First-principles data

With PBE+D3(BJ), we obtain for MoSeTe (P-6m2, hexagonal) a formation enthalpy of -0.45 eV per atom.

Calculations on Ba2ZrTiO6 (P4mm) with DFT (PBE) yield a formation enthalpy of -3.17 eV per atom.